CHGNet 0.3.0 (machine-learned potential) predicts that Nb2Se5 (I4/mmm) (at 2 GPa) has a volume of 40 Å³/atom.
PBE predicts that TaPbS2 (#194) (-1.6% (0001) biaxial strain) has a volume of 22 Å³/atom.